{"formula": "platinum nickel germanide Pt2NiGe4", "sg": "R-3m", "case": "point defect V_{Pt}⁰, 28-site supercell", "xc": "r2SCAN meta-GGA", "average outward movement of the atoms coordinating the defect site [Å]": -0.109, "largest displacement of a host atom [Å]": 0.245}
{"formula": "Pd5Zn2Si", "sg": "Pbam", "case": "(100) surface, 8.1 Å film", "xc": "HSE12s", "theoretical band gap [eV]": 0.0}
{"formula": "ruthenium platinum oxide RuPtO4", "sg": "P2_1/c", "case": "point defect V_{O}⁰ (next to 2 Pt and 1 Ru), 24 atoms per supercell, pure elements as reference", "xc": "HSE06 hybrid DFT", "remark": "doubtful: it includes the strain energy of another functional's geometry", "formation energy E_f [eV]": 2.8}
{"formula": "BMg3N3", "sg": "P4/mmm", "case": "point defect Sc_{Mg} (4-fold site), sublattice concentration 1/24", "xc": "r2SCAN meta-GGA", "length of lattice vector a [Å]": 3.111, "lattice parameter c [Å]": 7.741, "average distance from the dopant site to its 4 nearest neighbors [Å]": 2.190, "relative change in volume per atom [%]": 0.365}
{"formula": "Pb6Se5Te", "sg": "C2/m", "case": "(010)-oriented surface, d_slab = 6.5 Å", "xc": "r2SCAN meta-GGA", "electron work function [eV]": 4.4}
{"formula": "sodium zirconium sulfide NaZrS2", "sg": "R-3m", "case": "(11-20)-oriented surface, d_slab = 7.2 Å", "xc": "DFT (PBEsol)", "electron work function [eV]": 3.6}
{"formula": "lithium indium fluoride LiInF3", "sg": "P-1", "xc": "DFT (PBEsol)", "speed of sound (shear waves, polycrystal) [km/s]": 1.447, "elastic-constant Debye temperature T_D [K]": 193.9}
{"formula": "PbCdSn2Se2S2", "sg": "C2/m", "xc": "MS-PBEl", "ΔH_f [eV atom⁻¹]": -0.4}
{"formula": "intermetallic GdPdIn", "sg": "P-62m", "case": "(10-10)-oriented surface, d_slab = 6.6 Å", "xc": "r2SCAN meta-GGA", "magnetic moment [Bohr magnetons per atom]": 2.6}
{"formula": "intermetallic NiAg2Cu5", "sg": "R3m", "case": "point defect Li_{Cu} (site 2 of 5), 5% Li substitution", "xc": "r2SCAN meta-GGA", "average distance from the dopant site to its 12 nearest neighbors [Å]": 2.593, "relative change in volume per atom [%]": 0.347}
{"formula": "intermetallic CrAl2", "sg": "Cmcm", "xc": "AM05", "mean density of states in a window of roughly ±0.4 eV centred on E_F [states/eV per atom]": 0.508, "largest single-site spin moment (m_max) [μB]": 1.941}
{"formula": "Sc2Co3Si", "sg": "P63/mmc", "case": "In substituting for Si, 1 in 6", "xc": "r2SCAN meta-GGA", "mean density of states in a window of roughly ±0.4 eV centred on E_F [states/eV per atom]": 0.968}
{"formula": "cobalt silicide Co5Si", "sg": "P4/mmm", "case": "(101)-oriented surface, d_slab = 5.0 Å", "xc": "HSE06 hybrid DFT", "magnetic moment [Bohr magnetons per atom]": 1.5}
{"formula": "AsGa4N3", "sg": "Cm", "case": "(010)-oriented surface, d_slab = 5.0 Å", "xc": "HSE06 hybrid DFT", "ionization potential (IP) [eV]": 5.8}
{"formula": "intermetallic SrLa2", "sg": "P-3m1", "case": "(10-11)-oriented surface, d_slab = 15.5 Å", "xc": "HSE06 hybrid DFT", "remark": "doubtful: it includes the strain energy of another functional's geometry", "surface formation energy [J/m²]": 0.6}
{"formula": "Hf3S4Se6Zr2", "sg": "Cm", "xc": "HSE06+D3", "V/N [Å³/atom]": 25}
{"formula": "cesium silver gold selenide CsAgAu2Se2", "sg": "C2/m", "case": "point defect V_{Ag}⁰, 36-site supercell", "xc": "HSEsol", "theoretical largest energy gap near the Fermi level [eV]": 1.987, "total spin moment m_s of the cell [μB]": 1, "largest single-site spin moment (m_max) [μB]": 0.095}
{"formula": "titanium cobalt germanide Ti4CoGe3", "sg": "I4/mcm", "case": "(101)-oriented surface, d_slab = 11.0 Å", "xc": "r2SCAN meta-GGA", "surface formation energy [J/m²]": 1.8}
{"formula": "La3B4", "sg": "Immm", "case": "(100) surface, 4.8 Å film", "xc": "HISS", "remark": "doubtful: it includes the strain energy of another functional's geometry", "surface formation energy [J/m²]": 1.4}
{"formula": "4Hb-TaSe2", "sg": "P63/mmc", "case": "In substituting for Ta (site 1 of 2), 1 in 16", "xc": "BEEF-vdW", "remark": "doubtful: the cells may differ in a second way, such as a distortion that only some of them made, so their differences needn't come from the stated change", "energy of substitution [eV]": 2.2}
{"formula": "S3Se2TeZr3", "sg": "P3m1", "case": "point defect Ta_{Zr} (next to 6 S), sublattice concentration 1/12", "xc": "rVV10", "energy of substitution [eV]": 2.2}
{"formula": "ceria (CeO2)", "case": "(311)-oriented surface, d_slab = 9.8 Å", "xc": "DFT (PBEsol)", "theoretical band gap [eV]": 1.9, "lab value": "bulk CeO2 (Fm-3m): band gap 3.19 eV"}
{"formula": "cesium potassium silver antimonide Cs3KAg2Sb2", "sg": "Pm", "case": "point defect Hg_{Ag}, sublattice concentration 1/8", "xc": "DFT (PBEsol)", "remark": "doubtful", "total spin moment m_s of the cell [μB]": 0.249, "largest single-site spin moment (m_max) [μB]": 0.023}
{"formula": "intermetallic Mg5Ni", "sg": "P-62m", "case": "point defect Ca_{Mg} (next to 10 Mg and 2 Ni), sublattice concentration 1/30", "xc": "DFT-LDA", "mean density of states in a window of roughly ±0.4 eV centred on E_F [states/eV per atom]": 0.443}